DFT results

Q: What does TASK give for a missing O atom near the interface of noncrystalline Al2O3 with the β-Ga2O3(-201) surface (distance from interface 1 into the amorphous Al2O3: 1.1 Å) (remark: one site in one model; a metastable level in HSE06; the same calculation in HSE06 missed its lab check)?
A: The E(+1/0) − EV(β-Ga2O3) is 2.77 eV.